Computed values

- rhombohedral ScIn17N18 (R3m), temperature: 300, grain: 20, mass of: Sc, mass: 89.0: Boltzmann equation in r2SCAN+rVV10, with Sc's mass set to 89 four-phonon scattering fraction for heat-carrying modes at 300 K from the Boltzmann transport equation with r2SCAN and an altered atomic mass for one element 8.4 %, phonon MFP at 50% κL accumulation at 300 K from the r2SCAN BTE with the atomic mass of one element modified 293.9 nm, lattice thermal conductivity along the a axis at 300 K from the Boltzmann transport equation in r2SCAN with the atomic mass of one element changed 67.28 W/mK, b-direction κph at 300 K from the Peierls–Boltzmann equation at the r²SCAN level, with one element assigned a different atomic mass 67.28 W/mK, r²SCAN Boltzmann transport lattice thermal conductivity κ_lat along c at 300 K with an artificial mass for one element 80.88 W/mK, orientationally averaged lattice thermal conductivity κ_lat with boundary scattering in 20 nm grains and the mass of one element changed (r²SCAN-BTE, T = 300 K) 8.95 W/mK